compound  space group  system  functional  strain normal to the (0001) plane [%]
trigonal Sn2S2SeTe  P3m1  -1% equibiaxial strain in (0001)  PBE+D3(BJ)  0.949
trigonal MgHgZnTe3  P3m1  -4.5% equibiaxial strain in (0001)  PBE  3.277
A7 antimony  -  -0.5% equibiaxial strain in (0001)  PBEsol  0.537
rhombohedral Fe2CoNi2  R-3m  +0.75% equibiaxial strain in (0001)  PBEsol  -0.393
Janus SnSSe  P3m1  -0.75% equibiaxial strain in (0001)  PBE+D3(BJ)  0.700
rhombohedral Co2AgCu  R3m  +1% equibiaxial strain in (0001)  PBEsol  -0.698
hexagonal cadmium selenide  -  -1.6% equibiaxial strain in (0001)  PBEsol  1.473
ZnS  P63mc  +3% biaxial strain in the (0001) plane  PBEsol  -1.860
rhombohedral Rb4PtPdF12  R-3m  -2.4% equibiaxial strain in (0001)  PBE  2.151
trigonal In3Al3N4As2  P3m1  +0.75% equibiaxial strain in (0001)  r2SCAN  -0.463
alpha-GeTe  R3m  +2% biaxial strain in the (0001) plane  PBEsol  -1.810
BiFe2AlO6  R3  -2.4% biaxial strain in the (0001) plane  PBE  2.685